crystal & symmetry & system & theory & remark & result \\
\hline
ZrMo₂O₈ & P3̄m1 & Pd_Mo, 25% Pd doping & HSE06+D3 & - & average bond length at the dopant site (4 nearest neighbors) 1.783 angstrom \\
chalcopyrite CdSnAs2 & I-42d & Li substituting for Cd, 1 in 8 & r2SCAN & - & average bond length at the dopant site (4 nearest neighbors) 2.526 angstrom \\
BaAg₃Te₃ & R3̄ & I_Te, 1 in every 12 substituted & r2SCAN & doubtful: a label or description may not fit the structure that was computed & average bond length at the dopant site (4 nearest neighbors) 3.301 angstrom \\
HfS3 & P21/m & Ni substituting for S (site 3 of 3), 16.7% Ni & rVV10 & - & average bond length at the dopant site (4 nearest neighbors) 2.497 angstrom; volume change per atom -4.187 % \\
AgBC₄N₄ & P4̄3m & Te_B, 1 in every 4 substituted & HSE06 & - & average bond length at the dopant site (4 nearest neighbors) 2.234 angstrom; volume change per atom 3.822 % \\
CaPt₅Sb & P1̄ & Sn_Sb, 1 in every 6 substituted & PBEsol & - & average bond length at the dopant site (4 nearest neighbors) 2.628 angstrom; volume change per atom 0.071 % \\
Bi₂Si₃O₉ & P6₃/m & Ir_Si, 1 in every 6 substituted & HSE06 & doubtful: the cells may differ in a second way, such as a distortion that only some of them made, so their differences needn't come from the stated change & average bond length at the dopant site (4 nearest neighbors) 1.924 angstrom \\
YbAg2Si2 & I4/mmm & Pb substituting for Ag, 1 in 10 & r2SCAN & - & average bond length at the dopant site (4 nearest neighbors) 2.760 angstrom; volume change per atom 3.051 % \\
stannite-type Cu₂HgSnTe₄ & - & Tl_Hg, 1 in every 5 substituted & r2SCAN & doubtful: the k-mesh, or the interpolation on it, may be too coarse & average bond length at the dopant site (4 nearest neighbors) 2.957 angstrom \\
thortveitite (Sc₂Si₂O₇) & C2/m & Se_Si, 1 in every 8 substituted & HSE06 & - & average bond length at the dopant site (4 nearest neighbors) 1.893 angstrom; volume change per atom 1.875 % \\
Cu2HgSiS4 & Pmn21 & Te substituting for Cu, 1 in 8 & r2SCAN & - & average bond length at the dopant site (4 nearest neighbors) 2.718 angstrom; volume change per atom 5.154 % \\
LuSb₂O₄Cl & P4/mmm & P_O, 1 in every 16 substituted & r2SCAN & doubtful: the cells may differ in a second way, such as a distortion that only some of them made, so their differences needn't come from the stated change & average bond length at the dopant site (4 nearest neighbors) 2.695 angstrom; volume change per atom 13.61 % \\